DFT results

At the MS2 level, a neutral O vacancy in cubic ReO3 (Pm-3m) (32-atom cell) (remark: doubtful) shows a density of states N(E) averaged over approximately EF ± 0.4 eV of 0.326 states/eV per atom.
According to PBE+D3(BJ), ordered RuBr1.5I1.5 (Amm2, orthorhombic) (remark: doubtful) has a density of states N(E) averaged over approximately EF ± 0.4 eV of 0.637 states/eV per atom.
At the PBE+D3(BJ) level, Pt2TiSe6 (P-3m1, trigonal) shows a density of states N(E) averaged over approximately EF ± 0.4 eV of 0.298 states/eV per atom.
At the LAK level, N_C in Fe2Li2CS (P4mm, tetragonal) (1 in every 4 substituted) (remark: doubtful) shows a density of states N(E) averaged over approximately EF ± 0.4 eV of 0.333 states/eV per atom.